First-principles data

| Compound | Symmetry | Case | Theory | Remark | Result |
|---|---|---|---|---|---|
| InAl3As4 | P-43m | O on As's site, an ordered alloy | r²SCAN with HSE06 band edges | this method missed its lab check | E(+1/−1) - E_VBM 1.04 eV; E_CBM - E(+1/−1) 1.11 eV |
| MgO (magnesia) | Fm-3m | substitutional N on the O site adjacent to substitutional Ti on the Mg site, most stable configuration of each charge state | DD-r²SCAN | not checked against measurements | Ω_rel for q = +1 with E_F at the valence-band maximum 2.8 Å3; relaxation volume in charge state +1 with the Fermi level at the conduction band minimum 13.2 Å3; gradient of formation energy against tensile biaxial strain, (001) plane, charge +1, p-type limit (E_F at VBM) -44 meV/%; strain sensitivity of the charged-state formation energy at the VBM, q = +1, uniaxial tensile stress along [110], signed per unit tensile strain -21 meV/% |